Experimentally, MnAl (Pm-3m) has a = 2.98 Å (CsCl type).
Q: What does PBEsol give for MnAl (Pm-3m)?
A: The lattice constant a is 2.914 angstrom.

Task: estimate the r2SCAN result for Ti2TaVO8 (P1).
Answer: maximum spin magnetic moment on a single atom 1.434 Bohr magnetons

Q: What does PBEsol give for a (010) slab of TiSiO4 (Cmmm) (d_slab = 9.5 Å)?
A: The conduction band minimum below the vacuum level is 6.80 eV.

Task: estimate the PBEsol result for a neutral Ba vacancy in matlockite-type BaFBr (P4/nmm) (24-atom cell) (remark: doubtful).
Answer: net spin magnetic moment per cell 0.051 Bohr magnetons